According to PBEsol, RuCo (P3m1) has a N(E) within ~0.2 eV of E_F of 1.325 states/eV per atom, a spin polarisation in the vicinity of the Fermi level of -12.41 % and a largest on-site spin moment of 1.515 μB. According to PBE, Ni₃Sb (Pm3̄m) has a N(E) within ~0.2 eV of E_F of 0.923 states/eV per atom, a ⟨v_F⟩ of 2.547 10⁵ m/s and an energy relative to the Pmmn phase of 13.39 meV/atom. At the PBE+D2 level, Co₂PI (P6̄m2) shows a N(E) within ~0.2 eV of E_F of 0.745 states/eV per atom and a ⟨v_F⟩ of 3.102 10⁵ m/s. According to LDA, Al₂Hf₄CN (P3̄m1) (+1.5% biaxial strain in the (0001) plane, other dimensions held) has a N(E) within ~0.2 eV of E_F of 0.354 states/eV per atom, a strain energy per atom of 8.095 meV/atom and a mean in-plane stress (negative in compression) of 5.403 GPa.